Calculated properties

Compound	Space group	Functional	Result
tetragonal PrPd₅Al₂	I4/mmm	r2SCAN meta-GGA	ρ_calc 9.22 g cm⁻³; formation energy with respect to competing phases -25 meV per atom; D(EF) 0.26 per eV per atom
orthorhombic Pd₄SnSb(111) surface	Pnma	r2SCAN meta-GGA	work function 4.56 eV